At the r²SCAN on r²SCAN+rVV10 geometries level, a surface Co atom (bonded to 7 Si, and to W of the adsorbate; 0.7 Å below the adsorbate-free surface's top heavy atom) beside intact adsorbed WOCl4 on clean CoSi2(111) surface with Si–Co–Si trilayer termination (at a coverage of 0.91/nm²) (remark: partly dissociated, with a bond stretched by over 18%; at best metastable, as a reacted form is lower) shows a Bader charge of Co (ground state) of -1.21 e and a Bader charge of Co (with the core hole, counting its charge) of -0.90 e.

At the r2SCAN meta-GGA level, Co on Pd's site in Pd2Si in P-62m (the lowest of the inequivalent sites) shows a Bader charge of Co of -0.23 e, a magnetic moment of Co of 0 μB, a relaxation volume of -4.9 Å³, a shortest Co-Si distance of 2.29 Å and a shortest Co-Pd distance of 2.78 Å.

According to r²SCAN on r²SCAN+rVV10 geometries, a surface Co atom (bonded to 9 Co, and to C of the adsorbate; level with the adsorbate-free surface's top heavy atom; one of 2 alike) beside intact adsorbed C2H4 on clean Co(0001) (at a coverage of 1.19/nm²) has a Bader charge of Co (ground state) of 0.07 e, a Bader charge of Co (with the core hole, counting its charge) of -0.04 e, a local spin moment of Co (ground state) of 1.78 μB and a local spin moment of Co (with the core hole) of 0.48 μB.

According to r2SCAN meta-GGA, (111) cleavage through a layer of substitutional Co on Rh sites in Rh in Fm-3m, no. 225 (Co at the cleaved surface after relaxation, Co areal density 4.0 nm⁻², i.e. 1 per 4 in-plane primitive cells, uncharged cell, interlayer spacing 2.19 Å at the cut) (remark: r2SCAN probably overstates the clean faces' magnetism) has a Bader charge of Co of 0.45 e, a shortest Co-Rh distance of 2.59 Å, a height of Co above the outermost host atom of -0.06 Å and a magnetic moment of Co of 2.30 μB.

According to r2SCAN meta-GGA, vacancy-mediated migration of Co in IrO2 in P42/mnm, no. 136 (occupying the Ir lattice site, associated with a missing Ir atom) has a Bader charge of Co (at the transition state) of 1.58 e, a magnetic moment of Co (at the transition state) of 2.73 μB, a relaxation volume (at the transition state) of -1.6 Å³ and a shortest Co-O distance (at the transition state) of 1.89 Å.

According to r2SCAN meta-GGA, an excess Co atom in non-crystalline Nb2O5 (in charge state +2, mean value across supercells) (remark: a learned potential made the glass) has a Bader charge of Co (at the transition state of migration) of 1.39 e, a net spin moment (at the transition state of migration) of 3 μB, a distance from Co to its nearest atom (at the transition state of migration) of 1.92 Å and a strain energy of the glass (at the transition state of migration) of 1.98 eV.

According to r2SCAN meta-GGA, an extra Co atom in amorphous SiO2 of low density (charge 0, mean over cells) (remark: the glass is a bond-switching model) has a Bader charge of Co (at the start of migration) of 0.38 e, a net spin moment (at the start of migration) of 1 μB, a distance from Co to its nearest atom (at the start of migration) of 1.75 Å and a strain energy of the glass (at the start of migration) of 4.87 eV.

At the r2SCAN meta-GGA level, a single Co interstitial in a-C:H with 36% H content (in charge state 0, mean value across supercells) (remark: the glass is a bond-switching model; charge or spin leaves the guest in some cells) shows a Bader charge of Co (at the start of migration) of 0.73 e, a net spin moment (at the start of migration) of 1 μB, a distance from Co to its nearest atom (at the start of migration) of 1.73 Å and a strain energy of the glass (at the start of migration) of 1.82 eV.

According to r2SCAN meta-GGA, an excess Co atom in non-crystalline Ta2O5 (in charge state 0, mean value across supercells) (remark: a learned potential made the glass; charge or spin leaves the guest in some cells; an electronic state is unsure) has a Bader charge of Co (at the start of migration) of 0.75 e, a net spin moment (at the start of migration) of 1 μB, a distance from Co to its nearest atom (at the start of migration) of 1.93 Å and a strain energy of the glass (at the start of migration) of 1.13 eV.

At the r²SCAN on r²SCAN+rVV10 geometries level, a Co atom (in a molecule with no bond to the surface; bonded to 5 C and Co; one of 2 alike) of intact adsorbed dicobalt hexacarbonyl tert-butylacetylene on (101)-oriented α-cristobalite SiO2 with a single-silanol surface concentration of 4.9 × 10¹⁴ cm⁻² (at a coverage of 0.61/nm²) shows a Bader charge of Co (ground state) of 0.55 e, a Bader charge of Co (with the core hole, counting its charge) of 0.39 e and an adsorbate's gain of Bader electrons with the core hole (which overstates the charge transfer) of 0.04.